Relaxed structures from a DFT study of interstitial As in Bi3SbTe6 (R-3m)

They can include metastable forms and reference structures, such as a clean host or a free molecule. Learned potentials proposed many of the starting structures, and made any amorphous part.

A periodic cell (AsBi18Sb6Te36, atomic moments summing to 0.6 μB), relaxed in r2SCAN+rVV10 with forces of up to 0.10 eV/Å left:
61
Lattice="-4.3691 -2.5225 -10.4233 8.7383 5.045 -10.4233 0 -15.1351 0" pbc="T T T"
Sb 4.228 -7.655 -18.971
Bi 4.33 0.071 -18.873
Te 4.304 -10.096 -17.162
Te 4.36 -2.409 -17.158
Te 2.261 -6.339 -17.13
Te 2.119 1.223 -17.103
Te 0.006 -12.613 -14.252
Te 4.389 -12.593 -14.289
Te 0.012 -4.998 -14.312
Te 2.224 -8.78 -14.237
Te 2.133 -1.217 -14.245
Te 6.621 -1.239 -14.203
Te 6.445 -8.864 -14.063
Te 4.356 -5.151 -14.125
Bi -2.167 -3.73 -12.559
Sb 0.02 -15.106 -12.549
Bi -2.118 -11.324 -12.452
Bi 2.202 -11.346 -12.542
Bi -0.01 -7.5 -12.531
Bi 2.163 -3.761 -12.496
Bi 4.395 0.023 -12.54
Sb 4.3 -7.597 -12.404
Bi 6.607 -3.77 -12.425
Bi 6.543 3.76 -12.429
Te -2.176 -6.136 -10.555
Te -2.184 -13.848 -10.485
Te 6.488 -6.339 -10.473
Te 4.374 -2.518 -10.458
Te -0.012 -2.406 -10.526
Te 2.221 1.275 -10.5
Te -4.328 -10.088 -10.409
Te 4.331 -10.133 -10.419
Te 0.042 -10.031 -10.44
Te 2.153 -6.256 -10.436
Te 6.534 1.228 -10.427
Bi 0.076 -12.658 -8.508
Bi -2.11 -8.617 -8.483
Sb 0.025 -4.904 -8.483
Bi -2.185 -16.371 -8.432
Sb 4.353 -12.613 -8.426
Bi 6.484 -8.857 -8.393
Bi 2.196 -8.786 -8.402
Bi 4.348 -5.039 -8.393
Bi 6.554 -1.263 -8.428
Bi 2.2 -1.235 -8.43
Te 0.047 -7.28 -6.782
Te 2.224 -11.352 -6.706
Te -2.14 -3.768 -6.722
Te 2.126 -3.753 -6.701
Te 0.039 -0.003 -6.683
Te 4.373 0.053 -6.685
Te -2.287 -12.142 -6.609
Te 4.365 -7.542 -6.605
As -2.182 -9.699 -5.915
Te 2.245 -13.759 -3.856
Te 0.06 -10.016 -3.809
Te 2.12 -6.242 -3.787
Te -0.027 -2.572 -3.79
Bi 0.035 -12.577 -2.085
Sb 0.025 -5.004 -2.079
Te -0.006 -15.057 -0.058

A periodic cell (AsBi18Sb6Te36, charge +2, atomic moments summing to 0.6 μB), relaxed in r2SCAN+rVV10 with forces of up to 0.11 eV/Å left:
61
Lattice="-4.3691 -2.5225 -10.4233 8.7383 5.045 -10.4233 0 -15.1351 0" pbc="T T T"
Sb 4.226 -7.618 -18.931
Bi 4.379 0.037 -18.899
Te 4.454 -2.52 -17.195
Te 4.349 -10.016 -17.123
Te 2.226 -6.338 -17.118
Te 2.139 1.184 -17.096
Te -0.011 -12.65 -14.254
Te 2.265 -8.801 -14.254
Te 0.017 -5.003 -14.337
Te 4.402 2.495 -14.35
Te 6.483 -8.802 -14.208
Te 2.113 -1.216 -14.22
Te 4.375 -5.135 -14.097
Te 6.574 -1.317 -14.133
Bi 2.245 -11.402 -12.602
Bi 0.026 -7.512 -12.578
Bi -2.167 -3.726 -12.61
Sb -0.022 -15.108 -12.511
Bi -2.112 -11.275 -12.475
Sb 4.321 -7.675 -12.475
Bi 2.104 -3.747 -12.495
Bi 4.357 0.016 -12.517
Bi 6.552 3.748 -12.542
Bi 6.499 -3.807 -12.232
Te 0.06 -10.091 -10.564
Te -2.184 -6.239 -10.564
Te -2.2 -13.843 -10.481
Te 4.381 -10.137 -10.464
Te 2.177 -6.297 -10.471
Te -0.022 -2.458 -10.494
Te 6.563 1.243 -10.476
Te 2.193 1.26 -10.474
Te 6.552 -6.355 -10.361
Te 4.316 -2.502 -10.405
Bi -2.128 -8.762 -8.718
Bi 0.098 -12.642 -8.508
Sb 0.031 -4.948 -8.504
Bi -2.194 -16.353 -8.405
Bi 2.262 -8.823 -8.427
Bi 4.319 -5.06 -8.375
Bi 6.518 -1.288 -8.434
Sb 4.39 2.503 -8.437
Bi 6.523 -8.892 -8.335
Bi 2.13 -1.22 -8.342
Te -2.187 -11.308 -6.85
Te -0.003 -7.463 -6.848
Te 2.258 -11.387 -6.738
Te -2.119 -3.8 -6.745
Te 2.091 -3.807 -6.694
Te 4.375 0.056 -6.686
Te -0.031 -15.091 -6.625
Te 4.351 -7.581 -6.609
As -2.129 -9.034 -5.287
Te 2.22 -13.797 -3.845
Te 2.127 -6.259 -3.833
Te -0.003 -2.591 -3.835
Te -0.063 -10.111 -3.732
Sb 0.056 -5.01 -2.066
Bi -0.013 -12.684 -2.025
Te -0.006 -7.56 -0.047
Te -0.008 -0.004 -0.047

A periodic cell (AsBi36Sb12Te72, charge +2, atomic moments summing to 0.6 μB), relaxed in r2SCAN+rVV10:
121
Lattice="-4.3691 -12.6126 10.4233 -13.1074 2.5225 10.4233 -13.1074 -2.5225 -10.4233" pbc="T T T"
Te -15.326 -3.8 -6.675
Te -15.309 -6.241 -3.78
Te -17.451 -2.559 -3.801
Te -13.113 -2.502 -3.799
Te -10.809 -6.239 -3.623
Te -8.738 -2.629 -3.625
Bi -15.276 -8.838 -2.09
Sb -17.476 -5.054 -2.117
Bi -19.663 -1.258 -2.105
Bi -15.308 -1.249 -2.053
Bi -13.144 -4.979 -1.999
Bi -6.477 -1.25 -1.983
Bi -11.013 -1.246 -1.959
Sb -8.701 -5.047 -1.661
Te -15.291 -11.312 -0.051
Te -19.645 -3.785 -0.073
Te -17.464 -7.553 -0.025
Te -13.096 -7.563 -0.001
Te -15.291 -3.783 0
Te -17.486 -0.003 -0.003
Te -13.123 -0.013 0.025
Te -8.744 -0.013 0.03
Te -4.364 -0.002 -0.004
Te -8.736 -7.593 0.077
Te -10.938 -3.783 0.072
Te -6.537 -3.785 0.071
Sb -21.88 -2.522 1.661
Bi -19.643 -13.838 2.031
Bi -15.299 -13.802 1.954
Bi -21.842 -10.082 2.021
Sb -17.469 -10.074 1.994
Bi -13.118 -10.083 2.048
Bi -24.103 -6.314 1.983
Bi -19.575 -6.321 1.961
Bi -15.274 -6.317 2.05
Bi -17.439 -2.587 1.997
Bi -26.255 -2.529 1.98
Bi -10.921 -6.309 2.103
Bi -6.545 -6.309 2.12
Sb -13.106 -2.514 2.113
Bi -8.736 -2.522 2.109
Sb -4.339 -2.498 2.085
Te -21.847 -4.936 3.627
Te -23.964 -1.278 3.591
Te -19.773 -1.329 3.626
Te -17.469 -12.539 3.719
Te -24.084 -8.841 3.732
Te -19.6 -8.846 3.715
Te -21.831 -12.597 3.801
Te -13.143 -12.621 3.785
Te -15.36 -8.875 3.75
Te -10.9 -8.887 3.798
Te -6.613 -8.884 3.811
Te -17.47 -5.063 3.793
Te -26.205 -5.016 3.795
Te -13.131 -5.005 3.8
Te -4.359 -4.977 3.797
Te -15.275 -1.325 3.776
Te -10.994 -1.294 3.804
Te -6.491 -1.283 3.785
Te -8.752 -5.052 3.863
As -21.851 -2.517 5.213
Te -24.059 -11.295 6.624
Te -26.167 -7.596 6.633
Te -21.81 -7.562 6.636
Te -13.122 -7.584 6.626
Te -4.355 -7.547 6.574
Te -10.986 -3.763 6.642
Te -6.485 -3.75 6.619
Te -13.118 -0.067 6.629
Te -17.485 -0.031 6.628
Te -8.728 0.007 6.559
Te -19.588 -11.305 6.669
Te -15.355 -11.335 6.713
Te -10.871 -11.336 6.687
Te -6.612 -11.32 6.655
Te -17.488 -7.639 6.703
Te -8.738 -7.627 6.661
Te -15.254 -3.766 6.679
Te -19.727 -3.763 6.829
Sb -26.228 -10.075 8.303
Bi -4.379 -10.073 8.344
Sb -13.137 -2.545 8.343
Bi -8.742 -2.524 8.316
Bi -10.932 1.263 8.306
Bi -21.836 -10.099 8.372
Sb -17.486 -10.104 8.431
Bi -13.112 -10.1 8.404
Sb -8.746 -10.089 8.392
Bi -23.976 -6.373 8.427
Bi -15.311 -6.343 8.394
Bi -10.939 -6.325 8.373
Bi -6.545 -6.315 8.351
Bi -17.436 -2.518 8.444
Bi -15.305 1.249 8.357
Bi -19.656 -6.375 8.468
Te -26.216 -12.585 10.347
Te -24.029 -8.829 10.423
Te -10.922 -8.829 10.424
Te -6.55 -8.825 10.394
Te -13.111 -5.042 10.426
Te -8.733 -5.034 10.392
Te -15.291 -1.261 10.425
Te -10.938 -1.259 10.356
Te -19.666 -8.863 10.474
Te -15.296 -8.835 10.451
Te -17.474 -5.059 10.479
Bi -24.082 -11.288 12.419
Bi -19.679 -11.341 12.51
Bi -15.302 -11.343 12.495
Bi -10.906 -11.333 12.475
Sb -21.832 -7.581 12.544
Bi -17.466 -7.585 12.502
Sb -13.099 -7.568 12.451
Bi -15.279 -3.774 12.491
Te -21.892 -10.058 14.211
Te -13.11 -10.028 14.181
Te -15.231 -6.341 14.193
Te -17.493 -10.112 14.269
Te -15.233 -8.777 17.037
Te -17.481 -10.079 20.791

A periodic cell (AsBi36Sb12Te72, charge -1), relaxed in r2SCAN+rVV10:
121
Lattice="-4.3691 -12.6126 10.4233 -13.1074 2.5225 10.4233 -13.1074 -2.5225 -10.4233" pbc="T T T"
Te -13.094 -2.509 -10.368
Te -15.379 -3.818 -6.647
Te -13.063 -2.519 -3.792
Te -15.365 -6.288 -3.723
Te -17.48 -2.604 -3.722
Te -8.764 -2.469 -3.599
Bi -15.274 -1.286 -2.052
Bi -15.312 -8.843 -2.016
Sb -17.478 -5.052 -1.984
Sb -8.758 -5.058 -1.972
Bi -13.106 -5.044 -2.049
Bi -19.672 -1.264 -2.019
Bi -10.953 -1.244 -1.956
Bi -6.559 -1.236 -1.901
Te -15.224 -3.824 -0.071
Te -19.668 -11.352 0.043
Te -15.291 -11.355 0.021
Te -17.49 -7.57 0.004
Te -13.122 -7.571 0.015
Te -8.755 -7.517 -0.019
Te -19.687 -3.77 0.005
Te -10.885 -3.813 -0.014
Te -21.832 -0.019 0.022
Te -6.559 -3.783 0.051
Te -13.153 0.007 0.064
Sb -22.06 -2.643 1.862
Bi -15.26 -13.876 2.047
Sb -17.469 -10.083 2.03
Bi -24.135 -6.392 2.005
Bi -19.671 -6.29 2.016
Bi -15.326 -6.276 2.043
Bi -10.935 -6.306 2.041
Bi -26.335 -2.557 2.044
Bi -17.379 -2.463 2.016
Sb -13.05 -2.533 1.996
Sb -4.396 -2.525 2.034
Bi -19.653 -13.852 2.089
Bi -21.847 -10.104 2.054
Bi -13.095 -10.127 2.056
Bi -6.581 -6.297 2.054
Bi -8.744 -2.542 2.064
Te -21.984 -5.079 3.619
Te -24.114 -1.357 3.646
Te -24.131 -8.894 3.739
Te -19.603 -8.851 3.731
Te -15.352 -8.856 3.734
Te -10.868 -8.855 3.739
Te -13.122 -4.988 3.736
Te -15.116 -1.36 3.696
Te -13.051 -12.654 3.803
Te -21.841 -12.599 3.839
Te -17.438 -12.521 3.759
Te -6.628 -8.851 3.756
Te -26.242 -5.067 3.808
Te -8.758 -5.056 3.816
Te -17.531 -5 3.777
Te -4.39 -4.987 3.758
Te -10.993 -1.31 3.76
Te -6.507 -1.303 3.767
As -18.528 -0.617 3.753
Te -20.707 -1.81 4.228
Te -13.137 -7.595 6.628
Te -21.853 -7.548 6.621
Te -8.762 -0.006 6.648
Te -24.113 -11.313 6.702
Te -19.608 -11.323 6.685
Te -15.363 -11.32 6.73
Te -17.53 -7.679 6.698
Te -8.761 -7.655 6.724
Te -26.242 -7.647 6.701
Te -4.389 -7.584 6.658
Te -15.33 -3.793 6.664
Te -11.021 -3.772 6.697
Te -6.51 -3.762 6.715
Te -23.909 -3.71 6.675
Te -13.16 -0.071 6.734
Te -10.869 -11.325 6.755
Te -6.639 -11.34 6.761
Te -19.702 -3.854 6.774
Te -17.485 0.019 6.796
Sb -26.219 -10.088 8.449
Bi -21.862 -10.065 8.368
Sb -17.499 -10.099 8.415
Bi -13.13 -10.075 8.416
Bi -4.381 -10.095 8.425
Bi -24.035 -6.311 8.375
Bi -19.68 -6.343 8.439
Bi -15.325 -6.329 8.363
Bi -10.972 -6.319 8.403
Bi -6.565 -6.318 8.41
Sb -13.165 -2.557 8.386
Bi -8.762 -2.513 8.408
Bi -10.924 1.243 8.419
Sb -8.754 -10.09 8.457
Bi -17.493 -2.562 8.453
Bi -15.31 1.242 8.505
Te -11.087 -1.354 10.329
Te -21.817 -12.599 10.356
Te -15.331 -8.846 10.446
Te -24.026 -8.744 10.359
Te -13.204 -5.104 10.387
Te -8.779 -5.068 10.418
Te -15.358 -1.317 10.434
Te -13.138 -12.584 10.503
Te -8.729 -12.587 10.515
Te -19.684 -8.872 10.479
Te -10.945 -8.833 10.462
Te -17.499 -5.091 10.463
Sb -13.142 -7.59 12.429
Sb -21.828 -7.5 12.421
Bi -23.91 -11.288 12.456
Bi -19.625 -11.324 12.462
Bi -15.328 -11.339 12.496
Bi -10.922 -11.333 12.514
Bi -17.496 -7.594 12.488
Bi -15.316 -3.804 12.492
Te -21.824 -9.87 14.129
Te -13.136 -10.015 14.19
Te -15.252 -6.363 14.181
Te -17.504 -10.094 14.273
Te -15.253 -8.8 17.15

A periodic cell (AsBi36Sb12Te72, charge +1), relaxed in r2SCAN+rVV10:
121
Lattice="-4.3691 -12.6126 10.4233 -13.1074 2.5225 10.4233 -13.1074 -2.5225 -10.4233" pbc="T T T"
Te -15.513 -4.416 -6.486
As -15.38 -1.845 -6.018
Te -8.745 -2.597 -3.716
Te -13.123 -2.548 -3.739
Te -15.375 -6.35 -3.597
Te -17.503 -2.579 -3.625
Bi -15.297 -8.882 -1.961
Bi -13.115 -5.08 -1.97
Sb -8.779 -5.082 -2.037
Bi -15.283 -1.262 -1.958
Bi -10.921 -1.274 -2.009
Bi -6.534 -1.267 -2.036
Bi -19.68 -1.247 -1.97
Sb -17.504 -5.046 -1.929
Te -15.284 -11.397 0.031
Te -21.828 -7.574 0.011
Te -13.109 -7.592 0.028
Te -17.492 -7.507 -0.01
Te -24.044 -3.778 0.032
Te -19.692 -3.769 0.037
Te -15.294 -3.777 0.031
Te -10.932 -3.795 0.019
Te -6.601 -3.81 -0.017
Te -26.183 -0.021 0.014
Te -21.86 -0.008 0.04
Te -17.483 0.006 0.034
Te -13.096 0.001 0.035
Te -8.742 -0.01 0.006
Te -4.334 0.001 0.018
Bi -19.489 -13.659 1.767
Bi -21.799 -10.027 1.947
Sb -4.491 -2.603 1.877
Sb -17.404 -9.953 1.954
Bi -6.599 -6.351 2.024
Bi -24.031 -6.308 2.036
Bi -26.204 -2.582 2.042
Sb -21.857 -2.518 2.043
Sb -13.104 -2.518 2.028
Bi -15.23 -13.869 2.056
Bi -13.094 -10.12 2.057
Bi -19.643 -6.27 2.066
Bi -15.29 -6.279 2.052
Bi -10.914 -6.309 2.056
Bi -17.479 -2.529 2.068
Bi -8.773 -2.548 2.052
Te -17.414 -12.365 3.635
Te -24.051 -8.889 3.705
Te -19.581 -8.852 3.706
Te -10.861 -8.875 3.742
Te -6.618 -8.883 3.736
Te -15.335 -8.84 3.743
Te -13.103 -4.975 3.749
Te -4.421 -5.022 3.674
Te -6.503 -1.314 3.693
Te -21.864 -12.649 3.802
Te -13.095 -12.617 3.839
Te -26.217 -5.088 3.789
Te -8.738 -5.056 3.81
Te -21.857 -4.981 3.751
Te -17.467 -5.04 3.822
Te -23.998 -1.307 3.761
Te -19.728 -1.299 3.762
Te -15.229 -1.297 3.754
Te -10.985 -1.295 3.759
Te -21.854 -7.59 6.632
Te -13.114 -7.574 6.636
Te -4.339 -7.561 6.602
Te -17.477 -0.01 6.632
Te -8.72 0.019 6.625
Te -24.089 -11.327 6.718
Te -19.595 -11.326 6.73
Te -15.358 -11.327 6.719
Te -10.858 -11.315 6.7
Te -6.607 -11.322 6.686
Te -26.231 -7.659 6.713
Te -17.485 -7.657 6.71
Te -8.755 -7.637 6.658
Te -24.004 -3.773 6.699
Te -19.74 -3.77 6.693
Te -15.233 -3.759 6.705
Te -10.982 -3.752 6.708
Te -6.475 -3.636 6.657
Te -13.099 -0.082 6.702
Bi -4.355 -10.069 8.343
Bi -6.543 -6.274 8.28
Sb -26.206 -10.099 8.431
Bi -21.844 -10.088 8.405
Sb -17.478 -10.1 8.443
Bi -13.106 -10.083 8.398
Sb -8.727 -10.071 8.393
Bi -24.026 -6.348 8.396
Bi -19.687 -6.334 8.396
Bi -15.291 -6.329 8.399
Bi -10.941 -6.324 8.391
Bi -17.489 -2.533 8.384
Sb -13.114 -2.54 8.431
Bi -8.722 -2.481 8.352
Bi -15.303 1.24 8.38
Bi -10.89 1.243 8.362
Te -6.519 -8.639 10.276
Te -24.036 -8.843 10.438
Te -19.663 -8.834 10.445
Te -15.286 -8.838 10.439
Te -10.905 -8.836 10.418
Te -21.877 -5.069 10.415
Te -17.49 -5.06 10.423
Te -13.102 -5.053 10.422
Te -15.305 -1.273 10.417
Bi -10.918 -11.385 12.424
Sb -21.847 -7.579 12.433
Sb -13.085 -7.578 12.423
Bi -15.296 -3.81 12.444
Bi -24.035 -11.35 12.496
Bi -19.641 -11.344 12.487
Bi -15.294 -11.338 12.486
Bi -17.468 -7.59 12.467
Te -15.211 -6.355 14.149
Te -17.467 -10.089 14.242
Te -21.843 -10.02 14.172
Te -13.079 -10.023 14.151
Te -15.208 -8.805 17.107

A periodic cell (AsBi36Sb12Te72, charge +3), relaxed in r2SCAN+rVV10:
121
Lattice="-4.3691 -12.6126 10.4233 -13.1074 2.5225 10.4233 -13.1074 -2.5225 -10.4233" pbc="T T T"
Te -15.311 -3.809 -6.702
Te -17.453 -2.589 -3.778
Te -13.119 -2.505 -3.773
Te -15.31 -6.256 -3.747
Te -10.817 -6.248 -3.609
Te -8.744 -2.651 -3.587
Bi -15.275 -8.818 -2.08
Sb -17.469 -5.051 -2.101
Bi -19.662 -1.263 -2.107
Bi -13.135 -4.968 -1.984
Bi -15.306 -1.246 -2.039
Bi -11.017 -1.225 -1.959
Bi -6.463 -1.224 -1.96
Sb -8.733 -5.035 -1.626
Te -19.638 -3.796 -0.075
Te -15.283 -11.333 -0.012
Te -17.462 -7.567 -0.008
Te -13.091 -7.559 0
Te -15.29 -3.782 0
Te -17.492 -0.006 -0.001
Te -13.123 0.002 0.009
Te -8.743 -0.011 0.027
Te -4.361 0 -0.001
Te -8.742 -7.594 0.077
Te -10.945 -3.773 0.075
Te -6.537 -3.775 0.073
Sb -21.848 -2.534 1.625
Bi -15.262 -13.762 1.949
Bi -19.632 -13.834 2.03
Bi -21.842 -10.087 2.01
Sb -17.471 -10.074 1.988
Bi -13.11 -10.065 2.04
Bi -24.116 -6.342 1.961
Bi -19.571 -6.341 1.961
Bi -15.278 -6.32 2.037
Bi -26.243 -2.583 1.982
Bi -17.442 -2.601 1.978
Bi -10.922 -6.305 2.108
Bi -6.545 -6.305 2.111
Sb -13.111 -2.514 2.1
Bi -8.732 -2.51 2.111
Sb -4.344 -2.497 2.082
Te -21.838 -4.914 3.589
Te -23.912 -1.307 3.594
Te -19.761 -1.317 3.609
Te -17.452 -12.535 3.711
Te -19.59 -8.85 3.703
Te -15.359 -8.867 3.737
Te -24.085 -8.849 3.706
Te -15.273 -1.313 3.747
Te -21.821 -12.593 3.777
Te -13.116 -12.591 3.777
Te -10.876 -8.878 3.781
Te -6.604 -8.878 3.782
Te -26.215 -5.053 3.766
Te -17.466 -5.06 3.77
Te -13.129 -4.977 3.775
Te -8.737 -5.043 3.844
Te -4.345 -4.966 3.766
Te -10.991 -1.281 3.78
Te -6.475 -1.272 3.766
As -21.84 -2.512 5.209
Te -24.081 -11.302 6.643
Te -21.838 -7.586 6.645
Te -13.131 -7.586 6.647
Te -4.358 -7.563 6.619
Te -6.483 -3.764 6.645
Te -8.739 -0.001 6.578
Te -19.592 -11.311 6.685
Te -15.363 -11.329 6.722
Te -10.87 -11.33 6.717
Te -6.619 -11.312 6.685
Te -26.184 -7.61 6.673
Te -17.503 -7.644 6.716
Te -8.742 -7.644 6.691
Te -15.272 -3.758 6.702
Te -11.001 -3.773 6.657
Te -13.13 -0.076 6.656
Te -17.475 0.006 6.658
Te -19.775 -3.737 6.831
Sb -26.22 -10.086 8.325
Sb -13.133 -2.548 8.34
Bi -8.744 -2.534 8.312
Bi -10.932 1.26 8.314
Bi -21.844 -10.114 8.38
Sb -17.482 -10.105 8.437
Bi -13.111 -10.092 8.414
Sb -8.738 -10.083 8.417
Bi -4.376 -10.079 8.371
Bi -23.982 -6.376 8.437
Bi -15.321 -6.346 8.396
Bi -10.938 -6.33 8.382
Bi -6.548 -6.319 8.371
Bi -17.449 -2.465 8.444
Bi -15.284 1.276 8.383
Bi -19.693 -6.417 8.475
Te -26.211 -12.585 10.348
Te -24.029 -8.828 10.424
Te -19.672 -8.845 10.437
Te -15.299 -8.832 10.442
Te -10.922 -8.829 10.424
Te -6.548 -8.827 10.403
Te -17.495 -5.044 10.444
Te -13.113 -5.043 10.425
Te -8.734 -5.036 10.395
Te -15.29 -1.261 10.425
Te -10.936 -1.269 10.354
Bi -24.079 -11.277 12.408
Sb -13.105 -7.577 12.427
Bi -19.679 -11.361 12.505
Bi -15.296 -11.338 12.478
Bi -10.908 -11.328 12.466
Sb -21.839 -7.569 12.524
Bi -17.468 -7.578 12.477
Bi -15.299 -3.8 12.465
Te -17.487 -10.094 14.228
Te -21.876 -10.044 14.173
Te -13.102 -10.015 14.159
Te -15.223 -6.346 14.161
Te -15.241 -8.779 17.068
Te -17.458 -10.092 20.827

A periodic cell (AsBi36Sb12Te72, atomic moments summing to 0.6 μB), relaxed in r2SCAN+rVV10:
121
Lattice="-4.3691 -12.6126 10.4233 -13.1074 2.5225 10.4233 -13.1074 -2.5225 -10.4233" pbc="T T T"
Te -15.372 -3.814 -6.682
Te -15.369 -6.27 -3.751
Te -13.105 -2.519 -3.81
Te -17.478 -2.595 -3.734
Te -8.748 -2.575 -3.735
Bi -15.327 -8.857 -2.084
Bi -13.113 -5.037 -2.052
Bi -15.274 -1.265 -2.051
Sb -17.477 -5.062 -2.018
Sb -8.766 -5.035 -2.019
Bi -19.663 -1.264 -2.04
Bi -10.942 -1.259 -2.05
Bi -6.57 -1.254 -2.027
Te -17.526 -7.614 -0.077
Te -13.112 -7.615 -0.104
Te -15.311 -11.369 -0.041
Te -24.021 -3.768 0.046
Te -19.608 -3.753 0.045
Te -15.26 -3.762 0.007
Te -10.976 -3.773 0.024
Te -6.615 -3.759 0.048
Te -8.755 -0.029 0.046
Te -4.394 -0.014 0.019
Te -0.012 0 0.007
Te -21.805 -7.558 0.067
Sb -13.136 -2.256 1.842
Sb -17.52 -10.144 1.946
Bi -19.687 -13.881 2.029
Bi -15.286 -13.881 2.013
Bi -13.106 -10.159 1.955
Bi -15.276 -6.406 1.969
Bi -10.921 -6.403 1.966
Sb -21.816 -2.509 2.019
Bi -17.446 -2.508 2.027
Sb -4.4 -2.516 2.03
Bi -21.837 -10.104 2.068
Bi -24.021 -6.284 2.068
Bi -19.587 -6.28 2.063
Bi -6.622 -6.272 2.061
Bi -26.217 -2.524 2.061
Bi -8.783 -2.531 2.06
Te -15.413 -8.952 3.628
Te -10.799 -8.957 3.623
Te -15.249 -1.101 3.648
Te -17.482 -12.549 3.707
Te -19.566 -8.866 3.728
Te -6.656 -8.865 3.716
Te -21.799 -4.955 3.743
Te -23.955 -1.284 3.734
Te -19.696 -1.268 3.729
Te -10.991 -1.146 3.682
Te -21.844 -12.624 3.814
Te -13.1 -12.616 3.757
Te -24.084 -8.86 3.75
As -13.111 -6.337 3.765
Te -8.846 -5.065 3.81
Te -26.216 -5.036 3.819
Te -17.365 -5.019 3.785
Te -4.414 -4.972 3.753
Te -6.521 -1.314 3.764
Te -13.104 -3.869 4.277
Te -19.583 -11.313 6.642
Te -21.819 -7.564 6.561
Te -17.422 -7.563 6.632
Te -4.422 -7.598 6.592
Te -24.09 -11.326 6.677
Te -15.312 -11.309 6.681
Te -10.91 -11.32 6.712
Te -6.655 -11.331 6.689
Te -26.221 -7.658 6.659
Te -8.807 -7.661 6.711
Te -23.972 -3.733 6.667
Te -19.731 -3.674 6.686
Te -6.511 -3.743 6.712
Te -13.118 -0.085 6.729
Te -17.498 0.012 6.654
Te -8.744 -0.026 6.665
Te -13.102 -7.588 6.798
Te -15.303 -3.685 6.812
Te -10.907 -3.749 6.853
Bi -21.82 -10.071 8.34
Sb -17.473 -10.04 8.318
Bi -24.008 -6.326 8.331
Bi -19.669 -6.28 8.325
Sb -26.223 -10.104 8.392
Sb -8.772 -10.102 8.409
Bi -4.405 -10.095 8.368
Bi -6.556 -6.327 8.383
Bi -10.92 1.248 8.396
Bi -15.324 1.253 8.4
Bi -13.126 -10.101 8.48
Bi -15.319 -6.295 8.461
Bi -10.907 -6.339 8.512
Bi -17.55 -2.472 8.468
Sb -13.114 -2.505 8.51
Bi -8.689 -2.504 8.489
Te -17.473 -12.458 10.322
Te -19.618 -8.769 10.311
Te -21.81 -5.065 10.339
Te -26.213 -12.612 10.414
Te -21.832 -12.585 10.39
Te -6.607 -8.86 10.391
Te -24.019 -8.837 10.368
Te -15.307 -8.768 10.418
Te -10.923 -8.855 10.483
Te -17.522 -4.997 10.455
Te -13.112 -5.02 10.484
Te -15.309 -1.241 10.464
Sb -21.813 -7.592 12.348
Bi -24.034 -11.35 12.424
Bi -19.665 -11.226 12.38
Bi -15.28 -11.242 12.448
Sb -13.103 -7.545 12.447
Bi -10.92 -11.367 12.492
Bi -17.489 -7.532 12.469
Bi -15.304 -3.759 12.485
Te -21.847 -9.991 14.109
Te -17.491 -10.045 14.201
Te -13.106 -9.999 14.175
Te -15.247 -6.331 14.168
Te -15.252 -8.814 17.11
